Calculated properties

AuAgIn4 (space group P4/mmm) by WC -> density of states within about 0.4 eV of the Fermi level 0.341 states/eV per atom
LaPtAs (space group P-6m2) by vdW-DF2 -> volume 25.0 Å³/atom